Calculated properties

r²SCAN run on PuAl2 (space group Fd-3m) (remark: not the ground state; doubtful) finished: Hill-averaged shear modulus G_H = 56.38 GPa, Young's modulus (Voigt–Reuss–Hill average) = 136.3 GPa, C11 = 164.8 GPa, C12 = 34.69 GPa, C44 = 51.23 GPa, ν (Hill average) = 0.209
GGA-PBEsol run on orthorhombic MgIn2ZrN4 (space group Pmm2, #25) finished: volume per atom = 14.0 Å3/atom